Compound  Symmetry  System  Theory  Remark  Result  measured
Ti4SiC2As  P-6m2  neutral Ti vacancy (site 1 of 2), 32-atom cell, from the pure elements  DFT-PBEsol  -  formation energy 4.8 eV  -
MnIr<sub>3</sub>  I4/mmm, No. 139  Mn-site Fe (Fe<sub>Mn</sub>), on 1 of 8 sublattice sites  OFR2  -  density of states within about 0.4 eV of the Fermi level 0.904 states/eV per atom; spin polarisation near the Fermi level 1.09 %; net spin moment of the cell 0.494 μB; largest spin moment on one atom 3.094 μB  -
perovskite YTiO<sub>3</sub>  -  O-site N (N<sub>O</sub>) (4-fold site), on 1 of 24 sublattice sites  DFT-HSE06  -  computed widest gap near the Fermi level 2.272 eV; computed gap between filled and empty levels 1.342 eV; net spin moment of the cell 7 μB; largest spin moment on one atom 0.734 μB  undoped YTiO3 (orthorhombic perovskite, Pnma): band gap 1.0 eV (Mott gap)
(001)-oriented spinel MnO<sub>2</sub> surface  -  4.0 Å thick  vdW-DF2  not the ground state  magnetic moment 1.0 μB/atom  -
(100)-oriented In<sub>3</sub>PAs<sub>2</sub> surface  I-4m2, No. 119  8.5 Å thick  DFT-r2SCAN  -  electron affinity 4.0 eV  -
Hf<sub>3</sub>TiN<sub>4</sub>Se<sub>2</sub>  Cm, No. 8  -  RPA@r2SCAN  -  formation energy -1.6 eV/atom  -
LaPdMnGe<sub>2</sub>  I-4m2, No. 119  neutral interstitial Pd (Pd<sub>i</sub>), 25-atom simulation cell  DFT-r2SCAN  -  density of states within about 0.4 eV of the Fermi level 0.367 states/eV per atom; spin polarisation near the Fermi level 4.79 %; net spin moment of the cell 20.5 μB; largest spin moment on one atom 3.969 μB  -
(110)-oriented YAlC surface  Cmcm, No. 63  13.0 Å thick  rMS-RPBEl  doubtful: it includes the strain energy of another functional's geometry  surface energy 2.0 J/m2  -
LuFe4Ge2  P42/mnm  (100) surface, 3.5 Å film  HSE12  doubtful: it includes the strain energy of another functional's geometry  surface energy 1.6 J/m2  -
LiZn<sub>7</sub>Ag<sub>6</sub>  Amm2, No. 38  -  DFT-r2SCAN  -  reflectance at 589 nm 77.22 %; refractive index at 589 nm 0.907; extinction coefficient at 589 nm 3.506; refractive index at 193 nm 0.750; extinction coefficient at 193 nm 1.514  -
In<sub>2</sub>BAs<sub>3</sub>  P3m1, No. 156  In-site Fe (Fe<sub>In</sub>) (site 4 of 4), on 1 of 16 sublattice sites  DFT (LDA)  doubtful: the moment doesn't fit the electron count, so bands are partly filled on this k-mesh  net spin moment of the cell 3.249 μB; largest spin moment on one atom 2.431 μB  -
Ti6PtNiSi8  Pm  neutral Ni-on-Si antisite (site 7 of 8), 32-atom cell  DFT-HSE06  -  density of states within about 0.4 eV of the Fermi level 0.406 states/eV per atom  -